DFT results

Task: estimate the DFT-HSE06 result for Mg2CdZnSe4 in I-42m.
Answer: calculated E_gap 2.64 eV

Task: estimate the DFT-PBEsol result for TaVMo in Imma.
Answer: calculated E_gap 0.00 eV

Task: estimate the DFT-HSE06 result for In2S2Se(001) surface in C2/c (14.9 Å thick).
Answer: calculated E_gap 1.55 eV

Q: What does OFR2 give for PtAg2Cu5 in Cm?
A: The calculated E_gap is 0.00 eV.

Task: estimate the PBEsol+DMFT result for the (110) surface of ScTiCo2 in P4/mmm (8.4 Å film).
Answer: calculated E_gap 0.00 eV

Q: What does DFT-HSE06 give for the (110) surface of NbIr5Ga4 in P4/mmm (4.2 Å film)?
A: The calculated E_gap is 0.00 eV.

Q: What does DFT-r2SCAN give for the (110) surface of SrY4Se5 in C2/m (7.7 Å film)?
A: The calculated E_gap is 0.00 eV.

Q: What does HSEsol give for GaPbIO6 in P312?
A: The calculated E_gap is 3.21 eV.